r2SCAN+rVV10 run on hydroxylated (101) face of α-cristobalite SiO2 with 4.9 OH nm⁻² present as single silanols, band of the C-H stretch of CH bonded to two C and Hf (5 modes per cell) at the reacting site before the step O-Hf(C5H5)(NMe2)(OH)* + H2O → O-Hf(C5H5)(OH)2* + HNMe2 (earlier: HfCp(NMe2)3 binds at O-H and loses NMe2 as HNMe2, then H2O replaces the grafted group's NMe2 with OH, releasing HNMe2), 1.6 nm² surface cell (remark: such values missed their lab check in r2SCAN+rVV10) finished: intensity-weighted band centre (harmonic) = 3221 1/cm, fundamental frequency in the Morse oscillator model = 3096 1/cm, harmonic frequency ω of the deuterated analog (D for H) = 2391 1/cm